compound, symmetry, theory, cell volume per atom [Å^3/atom]
tetragonal AuIrTi4, No. 123, r2SCAN-L, 16.3
SrCa3Ir2Au2In8, Cm, PET-OMat-S (machine-learned potential), 24.2